Calculations on HgZn3S2Se2 (space group Amm2) (-1% biaxial strain in the (010) plane) with DFT (PBEsol) yield an atomic volume of 21.9 Å^3/atom.
With HSE06 hybrid DFT, we obtain for Li2ScYS4 (space group C2/m) a theoretical minimum direct band gap of 2.925 eV.
Calculations on trigonal lithium niobate with DFT (PBEsol) yield a single-crystal elastic constant C33 of 237.8 GPa, a single-crystal elastic constant C44 of 61.90 GPa, a Hill-averaged Poisson ratio of 0.258, a longitudinal sound speed in the polycrystalline material of 6.639 km/s, a S-wave velocity of the polycrystalline material of 3.793 km/s and a θD from elastic constants of 572.9 K. Measurements on it find a C33 of 245 GPa (trigonal, single crystal, 298 K), a C44 of 60 GPa (trigonal, 298 K), a Poisson's ratio of 0.261 (trigonal, single crystal, 298 K, Hill average of single-crystal constants, adiabatic, ultrasonic pulse), a longitudinal speed of sound of 6570 m/s, a transverse speed of sound of 3.777 km/s (trigonal, single crystal, 293 K, Hill average of single-crystal constants, adiabatic, resonance) and a Debye temperature of 571 K (from elastic constants, niobium-rich crystal).
With DFT (PBEsol), we obtain for VTaO4 (space group Cmmm) (at 15 GPa) (remark: doubtful) a largest single-site spin moment (m_max) of 1.580 μB.
With DFT-LDA, we obtain for GeSiO4 (space group P63mc) a theoretical energy gap of 4.30 eV.
With r2SCAN meta-GGA, we obtain for K2NiF5 (space group C2/m) a largest single-site spin moment (m_max) of 2.160 μB.
With DFT (PBEsol), we obtain for CuIn (space group R-3m) a DOS near EF (about ±0.2 eV) of 0.408 states/eV per atom, an avg. Fermi velocity vF of 10.93 10⁵ m/s and a relative energy E_rel (reference: P4/mmm structure) of 48.51 meV/atom.
Calculations on ZrV6Ge4Si2 (space group P6/mmm) with DFT (PBE) yield an atomic volume of 14.9 Å^3/atom.
With SevenNet-0 (machine-learned potential), we obtain for Fe2Co3Cu3 (space group P4mm) (+2.4% biaxial strain in the (001) plane) a ΔE vs. the undeformed cell of 4.531 meV/atom and an average in-plane normal stress (+ tensile, − compressive) of 2.460 GPa.
With HSE06@PBE, we obtain for ordered InCl0.5I0.5 (space group Amm2) a theoretical minimum direct band gap of 1.678 eV.
Calculations on ScInGa2N4 (space group Pm) with DFT (PBEsol) yield a formation energy of -0.71 eV per atom.
Calculations on a freestanding sheet of Si3GeSSe7 with DFT (PBE) yield a DOS near EF (about ±0.2 eV) of 0.130 states/eV per atom.